monoclinic ScAl7N8 (space group Cm), Li-on-Sc substitution (Li_Sc), chemically ordered alloy by r2SCAN with HSE06 band edges + a polaron self-interaction correction (remark: such peaks were too low in GaN) => emission peak energy for radiative electron capture in charge state -1 2.28 eV
monoclinic Al7BN8 (space group Cm), Ta at an interstitial site (Ta_i), chemically ordered alloy by r2SCAN with HSE06 band edges (remark: a lower state may be missing; the guest may have taken a host atom's site; an unsure finite-size correction; such peaks were too low in GaN) => peak emission energy Eem for hole capture at charge +2 (if radiative) 2.02 eV
stibnite Sb2S3 (space group Pnma), Er on Sb's site, on the 4c site with 5 S neighbours at a mean 2.70 Å by r2SCAN+rVV10 with HSE06 band edges (remark: such peaks were too low in GaN) => peak emission energy Eem for hole capture at charge -2 (if radiative) 0.71 eV
zinc-blende ZnS (space group F-43m), Sc on Zn's site by r2SCAN with HSE06 band edges + a polaron self-interaction correction (remark: such peaks were too low in GaN; this method missed its lab check on levels) => peak emission energy Eem for hole capture at charge 0 (if radiative) 2.31 eV
wurtzite beryllium monoxide (space group P63mc), W-on-Be substitution (W_Be) by r2SCAN with HSE06 band edges (remark: an unsure finite-size correction; such peaks were too low in GaN) => emission peak energy for radiative electron capture in charge state +2 3.88 eV
MgZnSe2 (space group P-4m2), Ru on Zn's site, an ordered alloy by r2SCAN+rVV10 with HSE06 band edges (remark: such peaks were too low in GaN) => peak emission energy Eem for hole capture at charge -1 (if radiative) 2.10 eV
tetragonal perovskite barium metatitanate, Ir-on-Ba substitution (Ir_Ba) by r2SCAN with HSE06 band edges (remark: the perfect host is probably unstable at 0 K; a charge may not be stable; such peaks were too low in GaN) => emission peak energy for radiative electron capture in charge state +2 1.16 eV
paraguanajuatite (dibismuth triselenide), Mo-on-Bi substitution (Mo_Bi) by r2SCAN+rVV10 with HSE06 band edges (remark: a charge may not be stable; such peaks were too low in GaN; this method missed its lab check on levels) => emission peak energy for radiative electron capture in charge state +1 0.40 eV